Calculated properties

Calculations on an ordered monolayer of the phosphonic acid C10H6F17O3P (R-PO(OH)2 → RPO3H* + ½ H2, R = 1H,1H,2H,2H-perfluorodecyl) on clean Cu(111) (3.64 molecules per nm², 2 per cell) with optB88-vdW on rev-vdW-DF2 geometries (remark: not checked against measurements) yield a grafting energy per molecule from the vapour onto the ungrafted surface (favourable when negative) of -2.59 eV.
Calculations on an ordered monolayer of the carboxylic acid C7H6O2 (R-COOH → RCOO* + H*, R = phenyl, H* on a surface anion) on bare monoclinic HfO$_{2}$(-111) substrate (4.58 molecules per nm², 2 per cell) with rev-vdW-DF2 (remark: not checked against measurements) yield a grafting energy per molecule from the vapour onto the ungrafted surface (favourable when negative) of -2.37 eV and a reaction energy per unit area relative to the uncoated surface and gas-phase molecules (negative = favorable) of -10.9 eV/nm².